Simulation summary

According to LAK on r2SCAN geometries, an O atom (bonded to 1 Ga and 3 Zn; 2.94 Å from the defect) at interstitial H (charge -1; as H on metal; nearest metals Zn at 1.8 Å, Zn at 2.0 Å, Ga at 2.0 Å, Ga at 2.8 Å and Zn at 3.1 Å) in amorphous InGaZnO4 (cooled at 3 K/ps) (remark: such values missed their lab check; a learned potential made the glass; usually not the lowest form at this charge) has a ¹⁷O C_Q of -3.01 MHz.